Computed values

r2SCAN+rVV10 run on Ge4SbAsTe4 (R-3m) finished: atomic volume = 25.9 Å³ per atom
r²SCAN run on ordered CuIn₀.₅Al₀.₅S₂ (I4̄) finished: atomic volume = 19.7 Å³ per atom
r²SCAN run on LaRh₃Be₂ (P6/mmm) finished: atomic volume = 14.7 Å³ per atom
r²SCAN run on YMnPt (Pnma), spin polarisation off finished: atomic volume = 18.7 Å³ per atom